Simulation summary

At the DFT-PBEsol level, a neutral vacant O site (next to 1 Al and 2 Ta) in monoclinic aluminium tantalate (AlTaO4) [P2/c] (24-atom cell) shows an average displacement of first-nearest-neighbor atoms away from the defect site of 0.018 Å and a largest displacement magnitude among host-lattice atoms of 0.085 Å.
According to DFT-PBEsol, a (001)-oriented o-zirconium ruthenium phosphide surface (14.6 Å film) has a work function φ of 3.5 eV.
According to DFT-PBE, a (11-20)-oriented rhombohedral Be3ZnS2Te2 surface [R3m] (9.6 Å film) has a mean nearest-neighbor separation of 2.223 Å, a geometric slab thickness excluding atomic radii of 8.424 Å and a shortest interatomic distance of 2.018 Å.
According to AM05, a neutral In-on-P antisite (site 3 of 3) in In6NP5 [P2] (24-atom cell) (remark: doubtful) has a net μ_spin per cell of 0.195 Bohr magnetons and a maximum spin magnetic moment on a single atom of 0.052 Bohr magnetons.
According to DFT-PBE, the (010) surface of orthorhombic aluminum oxide (Al2O3) [Pnnm] (14.6 Å film) has an IP of 7.4 eV.
At the PET-OMAD-S (machine-learned potential) level, a (010)-oriented orthorhombic Pt3Au2Ag surface [Amm2] (5.5 Å film) shows an E_surf of 1.5 J m⁻².
At the DFT-HSE06 level, a neutral vacant Sr site (9-fold site) in orthorhombic strontium disilicide (SrSi2) [Pnma] (24-atom cell) (remark: doubtful) shows a net μ_spin per cell of 0.500 Bohr magnetons and a maximum spin magnetic moment on a single atom of 0.064 Bohr magnetons.
At the DFT-PBEsol level, rhombohedral BaSrZr2O6 [R3m] shows a V/N of 14 A^3/atom.
According to DFT-r2SCAN, GeSi2C2Sn [P3m1] has an electronic density of states near the Fermi level (within about 0.4 eV) of 0.086 states/eV per atom.
At the DFT-PBE level, a (11-20)-oriented hexagonal HfNbN2 surface [P-6m2] (6.1 Å film) shows a mean nearest-neighbor separation of 2.101 Å, a geometric slab thickness excluding atomic radii of 4.517 Å and a shortest interatomic distance of 2.012 Å.
According to DFT-PBE, a (11-20)-oriented rhombohedral Ti2Pt2GeSi surface [R3m] (8.3 Å film) (remark: doubtful: the gap is so narrow that the bands may be crossed or inverted) has a theoretical smallest direct gap of 0.104 eV.
According to DFT-PBE, neutral Cu in an interstitial position in triclinic CdHgTe2 [P1] (24-atom cell, from the pure elements) has a formation energy E_f of 0.8 eV.
According to DFT-PBEsol, orthorhombic Fe4Pt5Ni7 [Cmm2] has a V/N of 12 A^3/atom.
At the DFT-r2SCAN level, a (11-20)-oriented rhombohedral Sc3AlN4 surface [R-3m] (7.8 Å film) shows a theoretical band-gap energy of 0.6 eV.
According to DFT-HSE06, monoclinic Sb4Te5Se [Cm] (remark: doubtful: the gap is so narrow that the bands may be crossed or inverted) has a theoretical smallest direct gap of 0.059 eV.
At the DFT-r2SCAN level, a neutral Ge vacancy (site 4 of 5) in SnSi4Ge5 [R3m] (30-atom cell) shows an electronic density of states near the Fermi level (within about 0.4 eV) of 0.183 states/eV per atom.